Calculated properties

CsTiON (space group Pca2₁, No. 29)
functional: r²SCAN
electric field gradient Vzz at Cs: 4.96 ×10²¹ V/m²
electric field gradient asymmetry η at the cesium nucleus: 0.61
absolute value of the nuclear quadrupole coupling constant of cesium: 0.411 MHz
highest Cs NQR frequency: 0.085 MHz
electric field gradient Vzz at Ti: 2.99 ×10²¹ V/m²
electric field gradient asymmetry η at the titanium nucleus: 0.67

SrBi(CO3)2 (space group C2/c)
functional: r²SCAN
electric field gradient Vzz at Sr: 4.18 ×10²¹ V/m²
electric field gradient asymmetry η at the strontium nucleus: 0.59
absolute value of the nuclear quadrupole coupling constant of strontium: 30.8 MHz
highest Sr NQR frequency: 4.99 MHz
electric field gradient Vzz at Bi: -144 ×10²¹ V/m²
electric field gradient asymmetry η at the bismuth nucleus: 0.05

PdAu2Bi (space group P4/mmm)
functional: r²SCAN
electric field gradient Vzz at Pd: 5.56 ×10²¹ V/m²
electric field gradient asymmetry η at the palladium nucleus: 0.00
absolute value of the nuclear quadrupole coupling constant of palladium: 88.7 MHz
highest Pd NQR frequency: 26.6 MHz
electric field gradient Vzz at Bi: -39.9 ×10²¹ V/m²
electric field gradient asymmetry η at the bismuth nucleus: 0.00

Ti₂MnPtC (space group P4/mmm, No. 123)
functional: r²SCAN
electric field gradient Vzz at Ti: -10.2 ×10²¹ V/m²
electric field gradient asymmetry η at the titanium nucleus: 0.24
absolute value of the nuclear quadrupole coupling constant of titanium: 61.0 MHz
highest Ti NQR frequency: 13.0 MHz
electric field gradient Vzz at Mn: -9.13 ×10²¹ V/m²
electric field gradient asymmetry η at the manganese nucleus: 0.00

La₂Pt₄AgZn₃ (space group P4̄m2, No. 115)
functional: r²SCAN
electric field gradient Vzz at La: 3.31 ×10²¹ V/m²
electric field gradient asymmetry η at the lanthanum nucleus: 0.21
absolute value of the nuclear quadrupole coupling constant of lanthanum: 16.5 MHz
highest La NQR frequency: 3.51 MHz
electric field gradient Vzz at Ag: 0.18 ×10²¹ V/m²
electric field gradient asymmetry η at the silver nucleus: 0.00

Bi₂Ge₂Se₅ (space group P3̄m1, No. 164)
functional: r2SCAN+rVV10
electric field gradient Vzz at Bi: -0.158 ×10²¹ V/m²
electric field gradient asymmetry η at the bismuth nucleus: 0.00
absolute value of the nuclear quadrupole coupling constant of bismuth: 1.61 MHz
highest Bi NQR frequency: 0.269 MHz
electric field gradient Vzz at Ge: 0.165 ×10²¹ V/m²
electric field gradient asymmetry η at the germanium nucleus: 0.00

Ag₂Au₅Al (space group Pbam, No. 55)
functional: r²SCAN
electric field gradient Vzz at Ag: 0.76 ×10²¹ V/m²
electric field gradient asymmetry η at the silver nucleus: 0.68
electric field gradient Vzz at Al: 1.26 ×10²¹ V/m²
electric field gradient asymmetry η at the aluminum nucleus: 0.32
absolute value of the nuclear quadrupole coupling constant of aluminum: 4.48 MHz
highest Al NQR frequency: 1.32 MHz

SrPb₃ (space group Pm3̄m, No. 221)
functional: r²SCAN
electric field gradient Vzz at Sr: 0.06 ×10²¹ V/m²
electric field gradient asymmetry η at the strontium nucleus: 0.00
absolute value of the nuclear quadrupole coupling constant of strontium: 0.418 MHz
highest Sr NQR frequency: 0.070 MHz
electric field gradient Vzz at Pb: 29.7 ×10²¹ V/m²
electric field gradient asymmetry η at the lead nucleus: 0.00

CaLa₅In₃ (space group P6̄2m, No. 189)
functional: r²SCAN
electric field gradient Vzz at Ca: 0.01 ×10²¹ V/m²

Cs₃BiO₃ (space group P2₁3, No. 198)
functional: r2SCAN+rVV10
electric field gradient Vzz at Bi: -47.2 ×10²¹ V/m²
electric field gradient asymmetry η at the bismuth nucleus: 0.00
absolute value of the nuclear quadrupole coupling constant of bismuth: 481 MHz
highest Bi NQR frequency: 80.2 MHz
electric field gradient Vzz at O: 8.83 ×10²¹ V/m²
electric field gradient asymmetry η at the oxygen nucleus: 0.14

Pd₅Cu₂In (space group I4/mmm, No. 139)
functional: r²SCAN
electric field gradient Vzz at Cu: 1.96 ×10²¹ V/m²
electric field gradient asymmetry η at the copper nucleus: 0.17
absolute value of the nuclear quadrupole coupling constant of copper: 10.4 MHz
highest Cu NQR frequency: 5.25 MHz
electric field gradient Vzz at In: -3.34 ×10²¹ V/m²
electric field gradient asymmetry η at the indium nucleus: 0.00

SrCaMgAs₂ (space group Cmc2₁, No. 36)
functional: r2SCAN+rVV10
electric field gradient Vzz at Sr: 4.47 ×10²¹ V/m²
electric field gradient asymmetry η at the strontium nucleus: 0.37
absolute value of the nuclear quadrupole coupling constant of strontium: 33.0 MHz
highest Sr NQR frequency: 5.43 MHz
electric field gradient Vzz at Ca: 1.69 ×10²¹ V/m²
electric field gradient asymmetry η at the calcium nucleus: 0.14